Computed values

1. C₆H₈N₂O₂ (space group P2₁/c), pressure: 4.5 GPa: HSE06+D3(BJ) lowest ω_opt(Γ) (< 0 if imaginary) 71.54 cm-1
2. Y₄PtGa₃ (space group Imm2): PET-MAD-S 1.6 (machine-learned potential) lowest ω_opt(Γ) (< 0 if imaginary) 45.48 cm-1
3. Hf₄RuAg₃ (space group P4/mmm): PBEsol lowest ω_opt(Γ) (< 0 if imaginary) 45.06 cm-1
4. ordered La₂GeS₀.₅Se₀.₅ (space group Cmmm): HSE06 lowest ω_opt(Γ) (< 0 if imaginary) 79.56 cm-1
5. Fe₅Ni₆Ge (space group C2/m): PBEsol lowest ω_opt(Γ) (< 0 if imaginary) 108.2 cm-1
6. FrMnP (space group P4/nmm): PBEsol lowest ω_opt(Γ) (< 0 if imaginary) 33.64 cm-1
7. Hg5CrNi2O8 (space group P4/mmm): SevenNet-0 (machine-learned potential) lowest ω_opt(Γ) (< 0 if imaginary) -60.74 cm-1
8. CoMn₃ (space group P4/nmm): PET-OMat-S (machine-learned potential) lowest ω_opt(Γ) (< 0 if imaginary) 96.69 cm-1
9. ordered Cd₀.₂Hg₀.₂Zn₀.₆Te (space group R3m): Stillinger-Weber (force field) lowest ω_opt(Γ) (< 0 if imaginary) 27.10 cm-1
10. Pt₂NiCu₂Al₅ (space group Cm): EAM (force field) (remark: doubtful: it relaxed to a cell whose proportions differ from the given one's by over 8%) lowest ω_opt(Γ) (< 0 if imaginary) -46.78 cm-1
11. BiGa₂AlN₄ (space group I4̄): PBEsol lowest ω_opt(Γ) (< 0 if imaginary) 136.2 cm-1
12. TiRu₂Ni (space group P4/mmm): PBEsol lowest ω_opt(Γ) (< 0 if imaginary) 148.7 cm-1